compound	case	functional	remark	initial-state Ga 1s binding-energy shift (relative to its element's mean in the defect-free film) [eV]	initial-state Ga 1s binding-energy shift (relative to the same atom without the defect) [eV]
amorphous form of InGaZnO$_{4}$	Ga atom (bonded to 5 O; to 4 O without the defect; 3.93 Å from the defect) at interstitial H (charge -1; as a hydroxyl; nearest metals Zn at 2.4 Å, In at 2.6 Å, In at 2.6 Å, Zn at 2.8 Å and In at 3.2 Å)	DFT (r2SCAN)	not checked against measurements; a learned potential made the glass; it may ionize in a larger cell; metals trap two of the electrons, and in HSE06 such forms are almost never as stable as charge +1; includes a lasting rearrangement of the glass; without the cell's charged background, about 0.2 eV higher per unit of positive charge; with the core hole its sign may differ	0.04	-0.11